Simulation summary

Calculations on an O atom (neighbours Ga at 1.80 Å (which has 4 O), In at 2.05 Å (5 O), In at 2.21 Å (6 O)) in amorphous ternary oxide containing indium and gallium in a mole ratio of 1 to 1 (quenched structure 8, no defects, broadening of 1 eV, energy axis shifted so the ZnO peak matches experiment) with r2SCAN with half a core hole (remark: not checked against measurements; a learned potential made the glass) yield an O K-edge σ_abs at peak 1 of 4 of 0.84 Mb, a σ_abs at O K-edge peak 2 of 4 of 0.78 Mb, a maximum cross-section of the 3rd of 4 peaks in the O K-edge absorption spectrum of 1.05 Mb and a σ_abs at the 4th of 4 O K-edge maxima of 0.95 Mb.
With r2SCAN with half a core hole, we obtain for an O atom (neighbours Ga at 1.83 Å (which has 5 O), Ga at 1.92 Å (5 O), In at 2.27 Å (6 O), In at 2.50 Å (6 O)) in non-crystalline In–Ga–Zn oxide with [In]:[Ga]:[Zn] = 1:2:1 (quenched structure 7, no defects, broadening of 1 eV, energy axis shifted so the ZnO peak matches experiment) (remark: not checked against measurements; a learned potential made the glass) an O K-edge σ_abs at peak 1 of 4 of 1.10 Mb, a σ_abs at O K-edge peak 2 of 4 of 0.77 Mb, a maximum cross-section of the 3rd of 4 peaks in the O K-edge absorption spectrum of 0.93 Mb and a σ_abs at the 4th of 4 O K-edge maxima of 0.93 Mb.
Calculations on an O atom (neighbours Zn at 1.89 Å (which has 4 O), Zn at 1.97 Å (4 O), Zn at 2.01 Å (4 O), Zn at 2.06 Å (5 O)) in amorphous ternary oxide containing gallium and zinc in a mole ratio of 1 to 5 (quenched structure 1, no defects, broadening of 1 eV, energy axis shifted so the ZnO peak matches experiment) with LAK with a full core hole on r2SCAN geometries (remark: not checked against measurements; a learned potential made the glass) yield an O K-edge σ_abs at peak 1 of 3 of 0.94 Mb, a σ_abs at O K-edge peak 2 of 3 of 1.03 Mb and a maximum cross-section of the 3rd of 3 peaks in the O K-edge absorption spectrum of 0.42 Mb.
With LAK with a full core hole on r2SCAN geometries, we obtain for an O atom (neighbours Ga at 1.83 Å (which has 4 O), Ga at 1.99 Å (5 O), Zn at 2.09 Å (4 O); 3.23 Å from the defect) at an O vacancy (charge 0; the missing O was bonded to 2 Ga and 1 Zn; nearest metals Zn at 1.3 Å, Ga at 1.5 Å, Ga at 2.9 Å, Ga at 3.2 Å and Ga at 3.3 Å) in non-crystalline In–Ga–Zn oxide with [In]:[Ga]:[Zn] = 1:4:1 (1 eV smearing, energy calibration from the experimental ZnO peak position) (remark: not checked against measurements; a learned potential made the glass) an O K-edge σ_abs at peak 1 of 3 of 1.26 Mb, a σ_abs at O K-edge peak 2 of 3 of 0.56 Mb and a maximum cross-section of the 3rd of 3 peaks in the O K-edge absorption spectrum of 0.54 Mb.
With r2SCAN with half a core hole, we obtain for an O atom (neighbours In at 2.16 Å (which has 5 O), In at 2.21 Å (6 O), In at 2.27 Å (6 O), In at 2.29 Å (6 O)) in amorphous ternary oxide containing indium and zinc in a mole ratio of 5 to 1 (quenched structure 4, no defects, broadening of 1 eV, energy axis shifted so the ZnO peak matches experiment) (remark: not checked against measurements; a learned potential made the glass) an O K-edge σ_abs at peak 1 of 2 of 1.20 Mb and a σ_abs at O K-edge peak 2 of 2 of 0.92 Mb.
Calculations on an O atom (neighbours Ga at 1.90 Å (which has 4 O), Ga at 1.90 Å (4 O), Ga at 1.98 Å (5 O)) in amorphous Ga2O3 (defect-free, quenched sample 8, 1 eV broadening, energy scale calibrated to ZnO's measured peak) with LAK with a full core hole on r2SCAN geometries (remark: not checked against measurements; a learned potential made the glass) yield an O K-edge σ_abs at peak 1 of 3 of 1.17 Mb, a σ_abs at O K-edge peak 2 of 3 of 0.87 Mb and a maximum cross-section of the 3rd of 3 peaks in the O K-edge absorption spectrum of 0.42 Mb.
With LAK with a full core hole on r2SCAN geometries, we obtain for an O atom (neighbours Ga at 1.80 Å (which has 4 O), Ga at 1.83 Å (4 O)) in amorphous ternary oxide containing gallium and zinc in a mole ratio of 2 to 1 (quenched structure 6, no defects, broadening of 1 eV, energy axis shifted so the ZnO peak matches experiment) (remark: not checked against measurements; a learned potential made the glass) an O K-edge σ_abs at peak 1 of 2 of 1.20 Mb and a σ_abs at O K-edge peak 2 of 2 of 0.86 Mb.
Calculations on an O atom (of a hydroxyl; neighbours Ga at 1.91 Å (which has 4 O), Ga at 1.95 Å (5 O); H at 0.992 Å; 0.99 Å from the defect) at interstitial H (charge +1; as a hydroxyl; nearest metals Ga at 2.3 Å, Ga at 2.5 Å, Ga at 2.6 Å, Ga at 2.7 Å and Ga at 2.9 Å) in amorphous ternary oxide containing indium and gallium in a mole ratio of 1 to 5 (1 eV smearing, energy calibration from the experimental ZnO peak position) with LAK with a full core hole on r2SCAN geometries (remark: not checked against measurements; a learned potential made the glass) yield an O K-edge σ_abs at peak 1 of 3 of 1.29 Mb, a σ_abs at O K-edge peak 2 of 3 of 1.02 Mb and a maximum cross-section of the 3rd of 3 peaks in the O K-edge absorption spectrum of 0.91 Mb.
Calculations on an O atom (neighbours Ga at 1.86 Å (which has 4 O), In at 2.11 Å (5 O), In at 2.14 Å (4 O)) in a-InGaZnO4 (low density, 4.75 g/cc) (quenched structure 7, no defects, broadening of 1 eV, energy axis shifted so the ZnO peak matches experiment) with r2SCAN with half a core hole (remark: not checked against measurements; a learned potential made the glass) yield an O K-edge σ_abs at peak 1 of 2 of 0.86 Mb and a σ_abs at O K-edge peak 2 of 2 of 1.16 Mb.
With LAK with a full core hole on r2SCAN geometries, we obtain for an O atom (neighbours Zn at 1.90 Å (which has 4 O), Zn at 1.91 Å (4 O), Zn at 1.93 Å (4 O)) in amorphous ternary oxide containing gallium and zinc in a mole ratio of 1 to 1 (quenched structure 6, no defects, broadening of 1 eV, energy axis shifted so the ZnO peak matches experiment) (remark: not checked against measurements; a learned potential made the glass) an O K-edge σ_abs at peak 1 of 5 of 1.01 Mb, a σ_abs at O K-edge peak 2 of 5 of 0.73 Mb, a maximum cross-section of the 3rd of 5 peaks in the O K-edge absorption spectrum of 0.60 Mb, a σ_abs at the 4th of 5 O K-edge maxima of 0.56 Mb and a σ_abs at the 5th of 5 O K-edge maxima of 0.37 Mb.
With LAK with a full core hole on r2SCAN geometries, we obtain for an O atom (of a hydroxyl; neighbours Zn at 1.97 Å (which has 4 O), Zn at 1.97 Å (4 O), Zn at 2.10 Å (4 O); H at 0.986 Å; 0.99 Å from the defect) at interstitial H (charge +1; as a hydroxyl; nearest metals Zn at 2.4 Å, Zn at 2.5 Å, Zn at 2.6 Å, Ga at 2.9 Å and Zn at 3.2 Å) in amorphous In-Ga-Zn oxide (In:Ga:Zn = 2:1:3) (1 eV broadening, energy scale calibrated to ZnO's measured peak) (remark: not checked against measurements; a learned potential made the glass; includes a lasting rearrangement of the glass) an O K-edge peak absorption cross section (single peak) of 1.61 Mb.
With r2SCAN with a full core hole, we obtain for an O atom (neighbours Ga at 2.01 Å (which has 5 O), In at 2.04 Å (5 O), Ga at 2.08 Å (5 O), Ga at 2.18 Å (5 O)) in non-crystalline In–Ga–Zn oxide with [In]:[Ga]:[Zn] = 2:3:1 (quenched structure 1, no defects, broadening of 1 eV, energy axis shifted so the ZnO peak matches experiment) (remark: not checked against measurements; a learned potential made the glass) an O K-edge σ_abs at peak 1 of 3 of 1.27 Mb, a σ_abs at O K-edge peak 2 of 3 of 0.68 Mb and a maximum cross-section of the 3rd of 3 peaks in the O K-edge absorption spectrum of 0.54 Mb.
Calculations on an O atom (neighbours In at 2.08 Å (which has 5 O), In at 2.12 Å (6 O), In at 2.18 Å (6 O)) in amorphous In-Zn oxide (In:Zn = 2:1) (defect-free, quenched sample 8, 1 eV broadening, energy scale calibrated to ZnO's measured peak) with LAK with a full core hole on r2SCAN geometries (remark: not checked against measurements; a learned potential made the glass) yield an O K-edge σ_abs at peak 1 of 2 of 0.96 Mb and a σ_abs at O K-edge peak 2 of 2 of 0.64 Mb.
Calculations on an O atom (neighbours Zn at 1.97 Å (which has 4 O), In at 2.05 Å (4 O), In at 2.17 Å (6 O), Zn at 2.44 Å (5 O); 2.22 Å from the defect) at an O vacancy (charge +2; the missing O was bonded to 2 In, 1 Ga and 1 Zn; nearest metals Zn at 2.0 Å, Ga at 2.5 Å, In at 2.6 Å, In at 2.7 Å and Ga at 2.8 Å) in non-crystalline In–Ga–Zn oxide with [In]:[Ga]:[Zn] = 2:1:2 (1 eV smearing, energy calibration from the experimental ZnO peak position) with LAK with a full core hole on r2SCAN geometries (remark: not checked against measurements; a learned potential made the glass) yield an O K-edge σ_abs at peak 1 of 3 of 0.78 Mb, a σ_abs at O K-edge peak 2 of 3 of 1.00 Mb and a maximum cross-section of the 3rd of 3 peaks in the O K-edge absorption spectrum of 0.43 Mb.
Calculations on an O atom (neighbours Ga at 1.86 Å (which has 4 O), Zn at 2.07 Å (4 O), Zn at 2.19 Å (4 O), In at 2.20 Å (5 O); 2.89 Å from the defect) at an O vacancy (charge 0; the missing O was bonded to 1 In, 1 Ga and 2 Zn; nearest metals Zn at 1.8 Å, In at 1.9 Å, Zn at 1.9 Å, Ga at 2.5 Å and Zn at 3.4 Å) in amorphous In-Ga-Zn oxide (In:Ga:Zn = 1:1:2) (1 eV broadening, energy scale calibrated to ZnO's measured peak) with r2SCAN with a full core hole (remark: not checked against measurements; a learned potential made the glass) yield an O K-edge σ_abs at peak 1 of 2 of 1.32 Mb and a σ_abs at O K-edge peak 2 of 2 of 1.02 Mb.
With r2SCAN with half a core hole, we obtain for an O atom (neighbours Ga at 1.85 Å (which has 4 O), In at 2.21 Å (5 O), In at 2.28 Å (6 O), In at 2.32 Å (6 O)) in amorphous In-Ga-Zn oxide (In:Ga:Zn = 3:2:1) (defect-free, quenched sample 2, 1 eV broadening, energy scale calibrated to ZnO's measured peak) (remark: not checked against measurements; a learned potential made the glass) an O K-edge σ_abs at peak 1 of 2 of 0.97 Mb and a σ_abs at O K-edge peak 2 of 2 of 1.34 Mb.
Calculations on an O atom (neighbours Ga at 1.79 Å (which has 4 O), Zn at 1.94 Å (5 O), Ga at 1.97 Å (6 O)) in amorphous ternary oxide containing gallium and zinc in a mole ratio of 5 to 1 (quenched structure 3, no defects, broadening of 1 eV, energy axis shifted so the ZnO peak matches experiment) with r2SCAN with half a core hole (remark: not checked against measurements; a learned potential made the glass) yield an O K-edge σ_abs at peak 1 of 4 of 1.12 Mb, a σ_abs at O K-edge peak 2 of 4 of 1.04 Mb, a maximum cross-section of the 3rd of 4 peaks in the O K-edge absorption spectrum of 0.82 Mb and a σ_abs at the 4th of 4 O K-edge maxima of 0.68 Mb.
Calculations on an O atom (neighbours In at 2.05 Å (which has 5 O), In at 2.09 Å (5 O), In at 2.21 Å (6 O)) in amorphous ternary oxide containing indium and zinc in a mole ratio of 1 to 1 (quenched structure 7, no defects, broadening of 1 eV, energy axis shifted so the ZnO peak matches experiment) with r2SCAN with a full core hole (remark: not checked against measurements; a learned potential made the glass) yield an O K-edge σ_abs at peak 1 of 4 of 0.80 Mb, a σ_abs at O K-edge peak 2 of 4 of 0.68 Mb, a maximum cross-section of the 3rd of 4 peaks in the O K-edge absorption spectrum of 0.63 Mb and a σ_abs at the 4th of 4 O K-edge maxima of 0.42 Mb.
Calculations on an O atom (neighbours Zn at 1.96 Å (which has 4 O), Zn at 2.00 Å (4 O), Zn at 2.05 Å (4 O), Zn at 2.19 Å (4 O), In at 2.60 Å (6 O)) in amorphous In-Ga-Zn oxide (In:Ga:Zn = 1:3:6) (defect-free, quenched sample 5, 1 eV broadening, energy scale calibrated to ZnO's measured peak) with r2SCAN with a full core hole (remark: not checked against measurements; a learned potential made the glass) yield an O K-edge σ_abs at peak 1 of 2 of 1.18 Mb and a σ_abs at O K-edge peak 2 of 2 of 0.53 Mb.
Calculations on an O atom (neighbours Ga at 1.89 Å (which has 4 O), Zn at 2.06 Å (6 O), Ga at 2.12 Å (5 O), In at 2.14 Å (5 O)) in amorphous In-Ga-Zn oxide (In:Ga:Zn = 3:1:2) (defect-free, quenched sample 6, 1 eV broadening, energy scale calibrated to ZnO's measured peak) with r2SCAN with half a core hole (remark: not checked against measurements; a learned potential made the glass) yield an O K-edge σ_abs at peak 1 of 4 of 1.08 Mb, a σ_abs at O K-edge peak 2 of 4 of 0.98 Mb, a maximum cross-section of the 3rd of 4 peaks in the O K-edge absorption spectrum of 1.15 Mb and a σ_abs at the 4th of 4 O K-edge maxima of 0.46 Mb.
Calculations on an O atom (neighbours In at 2.07 Å (which has 5 O), In at 2.08 Å (5 O), In at 2.22 Å (6 O)) in In2O3 with an amorphous structure (quenched structure 7, no defects, broadening of 1 eV, energy axis shifted so the ZnO peak matches experiment) with r2SCAN with half a core hole (remark: not checked against measurements; a learned potential made the glass) yield an O K-edge σ_abs at peak 1 of 2 of 0.97 Mb and a σ_abs at O K-edge peak 2 of 2 of 1.03 Mb.
With LAK with a full core hole on r2SCAN geometries, we obtain for an O atom (neighbours Zn at 1.89 Å (which has 3 O), Zn at 1.99 Å (4 O), In at 2.16 Å (4 O), In at 2.28 Å (6 O); 2.69 Å from the defect) at an O vacancy (charge 0; the missing O was bonded to 2 In and 2 Zn; nearest metals Zn at 1.6 Å, In at 1.9 Å, In at 2.2 Å, Zn at 2.4 Å and In at 3.5 Å) in non-crystalline In–Ga–Zn oxide with [In]:[Ga]:[Zn] = 2:1:1 (1 eV smearing, energy calibration from the experimental ZnO peak position) (remark: not checked against measurements; a learned potential made the glass) an O K-edge σ_abs at peak 1 of 2 of 0.93 Mb and a σ_abs at O K-edge peak 2 of 2 of 0.78 Mb.
With LAK with a full core hole on r2SCAN geometries, we obtain for an O atom (neighbours Ga at 1.92 Å (which has 5 O), Zn at 1.93 Å (4 O), Zn at 1.95 Å (4 O), Zn at 2.39 Å (5 O)) in amorphous ternary oxide containing gallium and zinc in a mole ratio of 1 to 2 (quenched structure 1, no defects, broadening of 1 eV, energy axis shifted so the ZnO peak matches experiment) (remark: not checked against measurements; a learned potential made the glass) an O K-edge σ_abs at peak 1 of 3 of 1.13 Mb, a σ_abs at O K-edge peak 2 of 3 of 0.51 Mb and a maximum cross-section of the 3rd of 3 peaks in the O K-edge absorption spectrum of 0.43 Mb.
Calculations on an O atom (neighbours Ga at 1.84 Å (which has 4 O), In at 2.06 Å (5 O), In at 2.10 Å (6 O)) in amorphous In-Ga oxide (In:Ga = 2:1) (defect-free, quenched sample 8, rearranged to a lower form, 1 eV broadening, energy scale calibrated to ZnO's measured peak) with r2SCAN with half a core hole (remark: not checked against measurements; a learned potential made the glass) yield an O K-edge σ_abs at peak 1 of 2 of 0.68 Mb and a σ_abs at O K-edge peak 2 of 2 of 1.27 Mb.
With r2SCAN with a full core hole, we obtain for an O atom (neighbours Zn at 2.00 Å (which has 5 O), In at 2.11 Å (6 O), In at 2.15 Å (5 O), In at 2.28 Å (6 O)) in non-crystalline In–Ga–Zn oxide with [In]:[Ga]:[Zn] = 5:1:6 (quenched structure 5, no defects, broadening of 1 eV, energy axis shifted so the ZnO peak matches experiment) (remark: not checked against measurements; a learned potential made the glass) an O K-edge σ_abs at peak 1 of 2 of 1.15 Mb and a σ_abs at O K-edge peak 2 of 2 of 0.75 Mb.
With r2SCAN with half a core hole, we obtain for an O atom (neighbours Ga at 1.82 Å (which has 4 O), In at 2.11 Å (6 O), In at 2.14 Å (6 O); 3.88 Å from the defect) at an O vacancy (charge 0; the missing O was bonded to 1 In and 2 Ga; nearest metals Ga at 1.6 Å, Ga at 1.8 Å, In at 2.2 Å, Ga at 3.2 Å and Ga at 3.5 Å) in amorphous ternary oxide containing indium and gallium in a mole ratio of 1 to 2 (1 eV smearing, energy calibration from the experimental ZnO peak position) (remark: not checked against measurements; a learned potential made the glass) an O K-edge σ_abs at peak 1 of 4 of 1.18 Mb, a σ_abs at O K-edge peak 2 of 4 of 0.91 Mb, a maximum cross-section of the 3rd of 4 peaks in the O K-edge absorption spectrum of 0.98 Mb and a σ_abs at the 4th of 4 O K-edge maxima of 0.61 Mb.
With r2SCAN with half a core hole, we obtain for an O atom (of a hydroxyl; neighbours In at 2.16 Å (which has 6 O), In at 2.22 Å (5 O), In at 2.46 Å (6 O); H at 0.970 Å; 0.97 Å from the defect) at interstitial H (charge +1; as a hydroxyl; nearest metals In at 2.5 Å, In at 2.6 Å, In at 2.6 Å, In at 2.8 Å and In at 3.1 Å) in non-crystalline In–Ga–Zn oxide with [In]:[Ga]:[Zn] = 10:1:1 (1 eV smearing, energy calibration from the experimental ZnO peak position) (remark: not checked against measurements; a learned potential made the glass; includes a lasting rearrangement of the glass) an O K-edge σ_abs at peak 1 of 3 of 0.92 Mb, a σ_abs at O K-edge peak 2 of 3 of 0.98 Mb and a maximum cross-section of the 3rd of 3 peaks in the O K-edge absorption spectrum of 1.11 Mb.